Relaxed structures from a DFT study of the reaction Nb(CH3)3Cl2* → Nb(CH3)2Cl2* + CH3* on Si-terminated NbSi2(10-12) precovered with 6.5 CH3 per nm²

They can include metastable forms and reference structures, such as a clean host or a free molecule. Learned potentials proposed many of the starting structures, and made any amorphous part.

A slab (C10H30Nb27Si60), relaxed in rev-vdW-DF2 with the first 45 atoms held:
127
Lattice="14.3393 0 0 -4.658 10.7008 0 0 0 25" pbc="T T F"
Si 10.837 1.617 6
Si 6.56 2.243 6.037
Si -0.275 5.184 6
Si 9.787 5.81 6.037
Si 2.952 8.751 6
Si -1.325 9.377 6.037
Si 13.782 0.504 6.487
Si 2.67 4.071 6.487
Si 5.897 7.638 6.487
Nb 8.364 0.541 6.881
Si 4.105 1.081 6.863
Nb 11.592 4.108 6.881
Si 7.332 4.648 6.863
Nb 0.479 7.674 6.881
Si 10.559 8.215 6.863
Nb 0.284 2.986 7.313
Nb 3.511 6.553 7.313
Nb 6.738 10.12 7.313
Nb 1.702 0.082 7.744
Nb 4.929 3.648 7.744
Nb 8.156 7.215 7.744
Si 9.119 3.031 7.763
Si -1.993 6.598 7.763
Si 1.234 10.165 7.763
Si 12.238 1.901 8.138
Si 1.126 5.468 8.138
Si 4.353 9.035 8.138
Si 6.803 2.023 8.588
Si 2.526 2.649 8.626
Si 10.03 5.59 8.588
Si 5.753 6.216 8.626
Si -1.082 9.157 8.588
Si 8.981 9.783 8.626
Si 9.748 0.911 9.076
Si -1.364 4.478 9.076
Si 1.863 8.045 9.076
Nb 4.331 0.947 9.47
Si 0.071 1.487 9.451
Nb 7.558 4.514 9.47
Si 3.298 5.054 9.451
Nb 10.785 8.081 9.47
Si 6.525 8.621 9.451
Nb 10.589 3.393 9.901
Nb -0.523 6.96 9.901
Nb 2.704 10.526 9.901
Nb 12.012 0.472 10.338
Si 5.096 3.441 10.299
Nb 0.896 4.055 10.323
Si 8.303 7.019 10.323
Nb 4.123 7.64 10.284
Si -2.812 10.585 10.318
Si 8.204 2.28 10.673
Si 11.444 5.874 10.667
Si 0.34 9.432 10.69
Si 1.742 6.658 11.137
Si 4.963 10.218 11.196
Si 2.74 2.457 11.287
Si 12.847 3.095 11.252
Si 5.981 6.05 11.25
Si 9.201 9.567 11.258
Si 8.933 4.951 11.645
Si 5.703 1.361 11.849
Si -2.163 8.463 11.761
Nb 0.339 1.403 12.007
Nb 3.571 4.994 11.97
Si -0.729 5.447 12.131
Nb 6.737 8.511 12.063
Si 10.383 1.846 12.173
Si 2.527 9.038 12.186
Nb 3.371 0.188 12.329
Nb 6.595 3.808 12.325
Nb 9.812 7.322 12.374
Nb 7.997 0.907 12.821
Nb 11.153 4.462 12.781
Nb 0.135 7.959 12.79
Si 12.408 0.424 12.914
Si 1.282 4.217 12.901
Si 4.354 7.346 12.866
Si 4.246 2.805 13.22
Si 7.482 6.143 13.24
Si -3.595 9.877 13.243
Si 8.916 3.24 13.609
Si -2.209 6.728 13.576
Si 4.572 9.517 13.748
Si 1.007 10.285 13.679
Si 2.121 6.467 13.779
Si 12.178 2.506 13.986
H 0.651 1.931 14.141
H 7.216 8.713 14.159
C 0.836 3.03 14.328
C 7.518 9.79 14.298
H 8.501 9.681 14.775
H -0.042 3.426 14.862
H -0.206 7.951 14.902
H 7.911 1.224 14.98
H 1.681 3.023 15.029
H 6.827 10.198 15.044
C 4.038 2.429 15.094
C -1.146 7.325 15.062
C 8.464 2.199 15.18
C -3.531 9.801 15.185
H 3.4 1.574 15.367
H 5.045 2.248 15.495
H -2.478 9.925 15.486
H 3.651 3.336 15.583
H -0.795 6.429 15.595
H 10.425 8.874 15.635
C 4.657 9.2 15.647
C 1.04 10.362 15.612
H -4.086 10.656 15.603
C 2.388 6.11 15.652
H -1.746 7.938 15.744
H 9.321 1.923 15.809
C 12.281 2.03 15.848
H 7.747 2.791 15.769
H 3.395 5.709 15.841
H 5.39 8.419 15.898
H 1.596 9.47 15.942
H 1.645 5.384 16.021
H 3.665 8.854 15.97
H 0.02 10.285 16.019
H 6.183 0.543 16.051
H 13.143 1.383 16.07
H 11.369 1.49 16.147
H 2.264 7.033 16.241
H 4.89 10.114 16.216
H 12.35 2.944 16.458
